First-principles data

Task: estimate the r2SCAN with HSE06 band edges result for antisite sulfur on the germanium sublattice (S_Ge) in tetragonal Ag2BeGeS4 (space group I-4, No. 82) (in the growth regime where the defect forms most readily).
Answer: formation energy with Fermi level at valence band top (charge +2) 1.48 eV, formation energy with Fermi level at valence band top (charge +1) 1.65 eV, formation energy with Fermi level at valence band top (charge 0) 2.61 eV, formation energy with Fermi level at valence band top (charge -1) 3.92 eV and formation energy with Fermi level at valence band top (charge -2) 5.82 eV